DFT results

cubic germanium selenide; r2SCAN meta-GGA; mass per unit volume 5.67 g/cm^3; decomposition energy (negative if stable) 100 meV per atom; cohesive energy of the solid 3.34 eV/atom [measured: GeSe (Pnma): cohesive energy = 642 kJ/mol (heats of formation); GeSe (orthorhombic, Pnma): density = 5.6 g/cm³ (298 K)]
sodium lanthanum iron phosphide NaLaFe4P4 (P4/mmm); r2SCAN+rVV10; net spin moment 0.00 μ_B/atom